Simulation summary

crystal & symmetry & theory & result \\
\hline
TiWSi & P3m1 & PBEsol & electronic density of states near the Fermi level (within about 0.2 eV) 0.581 states/eV per atom; Fermi-surface average of vF 2.192 10⁵ m/s; intraband plasma frequency ωp (isotropic average) 2.242 eV; Drude ħω_p (ab-plane component) 2.137 eV; Drude plasma energy ħω_p along the c axis 2.438 eV; directionally averaged resistivity–mean free path product 29.18 10⁻¹⁶ Ω m² \\
TaNb2 & Fd-3m & r²SCAN & electronic density of states near the Fermi level (within about 0.2 eV) 0.706 states/eV per atom; modulus of rigidity (Hill average) 59.75 GPa; E_Hill 162.2 GPa; C11 281.7 GPa; C12 143.8 GPa; C44 54.30 GPa \\
HfW3Al2C2 & P3m1 & r²SCAN & electronic density of states near the Fermi level (within about 0.2 eV) 0.356 states/eV per atom; modulus of rigidity (Hill average) 125.0 GPa; E_Hill 311.4 GPa; C11 344.1 GPa; C12 101.8 GPa; C13 151.6 GPa \\
WTaGe2Si2 & P4/mmm & PBE+SOC & electronic density of states near the Fermi level (within about 0.2 eV) 0.239 states/eV per atom \\